According to r²SCAN, intermetallic ScMgRh₄Ga₂ (P4/mmm) has a density of electronic states at εF of 0.22 per eV per atom.
According to r²SCAN, intermetallic PaIrPd₂ (P4/mmm) has a density of electronic states at εF of 0.21 per eV per atom.
At the r²SCAN+rVV10 level, K3PaTi2Te6 (C2/m) shows a density of electronic states at εF of 0.22 per eV per atom.
According to r²SCAN, intermetallic Ti₂CrRu (P4/mmm) has a density of electronic states at εF of 0.81 per eV per atom.
At the r²SCAN level, intermetallic ZnIn₁₂Bi₃ (P4/mmm) shows a density of electronic states at εF of 0.43 per eV per atom.
According to r²SCAN, the magnesium nickel germanide Mg₃Ni₄Ge₄ (Immm) has a density of electronic states at εF of 0.40 per eV per atom.
At the r²SCAN level, V3Mn (Pm-3n) shows a density of electronic states at εF of 1.05 per eV per atom.
At the r²SCAN level, the barium scandium niobium oxide Ba₄ScNb₃O₁₂ (Im-3m) shows a density of electronic states at εF of 0.27 per eV per atom.
According to r²SCAN, Co₂Fe₂V₂GeSi (P-4m2) has a density of electronic states at εF of 0.30 per eV per atom.
At the r²SCAN level, intermetallic Sc₂Pt₂Ga₃Al (Cm) shows a density of electronic states at εF of 0.35 per eV per atom.
According to r²SCAN, intermetallic Ru₂MoGa (P4/mmm) has a density of electronic states at εF of 0.57 per eV per atom.
According to r²SCAN, the calcium platinum germanide Ca₁₀Pt₇Ge₃ (P6₃/mcm) has a density of electronic states at εF of 0.18 per eV per atom.
At the r²SCAN level, the scandium ruthenium phosphide ScRu₆P₄ (P-6m2) shows a density of electronic states at εF of 0.38 per eV per atom.
According to r²SCAN, the calcium palladium silicide Ca₂PdSi₃ (P6/mmm) has a density of electronic states at εF of 0.23 per eV per atom.
According to r²SCAN, intermetallic Ir₃Ga₄ (R-3m) has a density of electronic states at εF of 0.44 per eV per atom.
According to r²SCAN+U+rVV10, the potassium silver molybdenum bromide KAg₂MoBr₈ (P-1) has a density of electronic states at εF of 0.43 per eV per atom.
According to r²SCAN, intermetallic SrPd₂GaAl (P4/nmm) has a density of electronic states at εF of 0.46 per eV per atom.
According to r²SCAN, tricopper silicide (Pm-3n) has a density of electronic states at εF of 0.35 per eV per atom.
At the r²SCAN level, ScNiZn2 (Cmcm) shows a density of electronic states at εF of 0.53 per eV per atom.
At the r²SCAN level, Sr2Pt3In4 (P-62m) shows a density of electronic states at εF of 0.42 per eV per atom.
At the r²SCAN level, intermetallic Ti₂Co₂CuAl₅ (P4/mbm) shows a density of electronic states at εF of 0.35 per eV per atom.
At the r²SCAN level, intermetallic Ti₂Cu₃ (P4/nmm) shows a density of electronic states at εF of 0.30 per eV per atom.
At the r²SCAN level, the strontium calcium tin nitride Sr₄Ca₃Sn₃N₂ (Cmmm) shows a density of electronic states at εF of 0.11 per eV per atom.
According to r²SCAN, intermetallic In₈GaSn₅ (I-4) has a density of electronic states at εF of 0.55 per eV per atom.
According to r²SCAN, intermetallic La₃Cu₂Sn₂ (Immm) has a density of electronic states at εF of 0.57 per eV per atom.
At the r²SCAN level, intermetallic V₂CuGa (P4/mmm) shows a density of electronic states at εF of 0.43 per eV per atom.
At the r²SCAN level, the lanthanum aluminum silicide La₃Al₂Si₄ (C2/m) shows a density of electronic states at εF of 0.53 per eV per atom.
According to r²SCAN+rVV10, the strontium phosphide Sr₁₁P₁₀ (I4/mmm) has a density of electronic states at εF of 0.31 per eV per atom.
According to r²SCAN, intermetallic ScCoNiGa (F-43m) has a density of electronic states at εF of 0.35 per eV per atom.
According to r²SCAN, Pt5Au3 (Cmmm) has a density of electronic states at εF of 0.88 per eV per atom.
At the r²SCAN level, intermetallic Ca₂Ag₃ZnSn₄ (P-4m2) shows a density of electronic states at εF of 0.30 per eV per atom.
According to r²SCAN, intermetallic Sc₂MgRh₄In (P4/mmm) has a density of electronic states at εF of 0.30 per eV per atom.